DFT results

| Crystal | Space group | Case | Method | Remark | Result |
|---|---|---|---|---|---|
| Sr2ZrSnO6 | P4/mbm | (100) surface, 8.7 Å film | r2SCAN | - | valence band maximum below the vacuum level 6.21 eV |
| (11-20)-oriented Al1 Ga1 N2 surface | #166 | film thickness 4.4 Å | HSE06 | doubtful: the step to a band edge, which was taken from another method's bands, may not hold here | calculated band gap Eg 0.00 eV |
| C4 Mo3 W1 | #25 | - | PW91 | - | N(E) within ~0.4 eV of EF 0.214 states/eV per atom |
| CoNiCu2Al6 | P3m1 | - | r2SCAN | - | N(E) within ~0.2 eV of EF 0.217 states/eV per atom |
| Ga1 In1 Se2 | #156 | - | PBE+D3(BJ) | - | V/N 26.7 Å3/atom |
| GeSi13 | R3m | neutral Si vacancy (site 2 of 13), 42-atom cell | PBE | doubtful | total magnetic moment per cell 0.115 μ_B; highest spin magnetic moment among all atomic sites 0.012 μ_B |
| (001)-oriented Al1 Au1 surface | #62 | film thickness 9.4 Å | WC | doubtful: it includes the strain energy of another functional's geometry | surface energy γ 1.51 J/m² |
| H2 K1 Na1 S1 Se1 | #6 | - | mBJ | - | electron effective mass m* 0.75 m₀ |
| Al1 Ga1 P2 | #115 | - | revPBE | doubtful: it includes the strain energy of another functional's geometry | AlP–GaP mixing energy (F-43m endmembers as reference) 2.869 meV/atom |
| (11-20)-oriented Cr1 Ni1 Te2 surface | #164 | film thickness 4.0 Å | PBE | doubtful | avg. NN distance rNN 2.598 angstrom; height difference between the highest and lowest nuclei in the film 2.658 angstrom; minimum atomic pair distance r_min 2.577 angstrom |
| Ca1 Co4 Mg1 O8 | #38 | - | r²SCAN+rVV10 | doubtful | electron effective mass m* 4.14 m₀ |
| B20 CoSi | P213 | neutral Co vacancy, 32-atom cell | PBEsol | - | average nearest-neighbor outward relaxation at the defect site -0.032 angstrom; largest displacement magnitude among host-lattice atoms 0.087 angstrom |